DFT results

HfZrTi2Si8 (C222) was studied in GGA-PBEsol, where its N(E) within ~0.4 eV of E_F equals 0.344 states/eV per atom. Within TPSS, a Hf dopant on a Ti site (HfTi) in titanium monosilicide (Cmmm) (25% Hf doping) is found to have a N(E) within ~0.4 eV of E_F of 0.610 states/eV per atom. Within r2SCAN meta-GGA, Si2GeSn (Cm) is found to have a N(E) within ~0.4 eV of E_F of 0.083 states/eV per atom. B substituting for C (next to 1 Hf and 3 Mo) in Hf2MoSiC4 (P3m1) (1 in 16) was studied in GGA-PBEsol, where its N(E) within ~0.4 eV of E_F equals 0.281 states/eV per atom. Within r2SCAN meta-GGA, NbTa₅N₆ (P6̄2m) is found to have a N(E) within ~0.4 eV of E_F of 0.092 states/eV per atom. TiZr₃HfN₅ (R3m) was studied in r2SCAN+SOC, where its N(E) within ~0.4 eV of E_F equals 0.332 states/eV per atom. A S dopant on a N site (SN) (next to 6 Hf) in NbHf₃N₄ (Pm3̄m) (site fraction 1/16) was studied in SCAN, where its N(E) within ~0.4 eV of E_F equals 0.374 states/eV per atom. P substituting for C in HfNbCN (P4/mmm) (25% P) was studied in GGA-PBE, where its N(E) within ~0.4 eV of E_F equals 0.287 states/eV per atom. Within DFT-LDA, a neutral Pt-site vacancy (VPt) in L11 PdPt (32 atoms per supercell) (remark: doubtful) is found to have a N(E) within ~0.4 eV of E_F of 1.533 states/eV per atom. Neutral antisite Ti on the Hf sublattice (TiHf) in HfTi₂CN₂ (Imm2) (30 atoms per supercell) was studied in GGA-PBEsol, where its N(E) within ~0.4 eV of E_F equals 0.345 states/eV per atom. Within rev-vdW-DF2, a neutral Mo interstitial in W2MoReS8 (Pmm2) (24-atom cell) is found to have a N(E) within ~0.4 eV of E_F of 0.306 states/eV per atom. Cu₂NF (P4̄m2) was studied in r2SCAN meta-GGA, where its N(E) within ~0.4 eV of E_F equals 0.340 states/eV per atom. A substitutional Ni dopant (NiCo) in hcp cobalt (P6₃/mmc) (site fraction 1/36) was studied in GGA-PBEsol, where its N(E) within ~0.4 eV of E_F equals 0.954 states/eV per atom, its degree of spin polarisation around E_F equals -50.20 %, its total magnetic moment per cell equals 56.66 μ_B and its largest single-site spin moment (m_max) equals 1.674 μ_B. Within GFN1-xTB (tight binding), N substituting for C in Ge7C (P-43m) (1 in 4) is found to have a N(E) within ~0.4 eV of E_F of 0.175 states/eV per atom. A P dopant on a C site (PC) (site 1 of 2) in ε-ditungsten carbide (site fraction 1/9) was studied in GGA-PBE, where its N(E) within ~0.4 eV of E_F equals 0.592 states/eV per atom. Within GGA-PBE, a neutral H interstitial (Hᵢ) in Ti₂ZrN₃ (P3̄m1) (24 atoms per supercell) is found to have a N(E) within ~0.4 eV of E_F of 0.376 states/eV per atom. Within DFT-LDA, a Ge dopant on a Si site (GeSi) in B31 nickel monosilicide (12.5% Ge doping) is found to have a N(E) within ~0.4 eV of E_F of 0.281 states/eV per atom. NbTi (Cmmm) was studied in r2SCAN meta-GGA, where its N(E) within ~0.4 eV of E_F equals 1.599 states/eV per atom. A Ni dopant on a Fe site (NiFe) in ferric oxide (R3̄c) (25% Ni doping) was studied in DFT-LDA (remark: doubtful), where its N(E) within ~0.4 eV of E_F equals 0.773 states/eV per atom, its degree of spin polarisation around E_F equals -55.65 %, its total magnetic moment per cell equals 2 μ_B and its largest single-site spin moment (m_max) equals 0.914 μ_B. A Ga dopant on a Nb site (GaNb) (site 1 of 2) in MoWNb₂S₈ (Pmm2) (site fraction 1/8) was studied in GFN1-xTB (tight binding), where its N(E) within ~0.4 eV of E_F equals 0.601 states/eV per atom. Within optB88-vdW, As substituting for Si in C40 NbSi2 (P6422) (5.56% As) is found to have a N(E) within ~0.4 eV of E_F of 0.329 states/eV per atom. A Si dopant on a Ga site (SiGa) (site 3 of 3) in Ga₄Mo₃Ti₃ (Amm2) (12.5% Si doping) was studied in DFT-LDA, where its N(E) within ~0.4 eV of E_F equals 0.477 states/eV per atom. Within r2SCAN meta-GGA, a Zr dopant on a vanadium site (Zr(V)) in VTaTi₂Si₄ (Pmm2) (site fraction 1/4) is found to have a N(E) within ~0.4 eV of E_F of 0.515 states/eV per atom. Within AM05, RuMoSi₂ (Pmm2) is found to have a N(E) within ~0.4 eV of E_F of 0.422 states/eV per atom.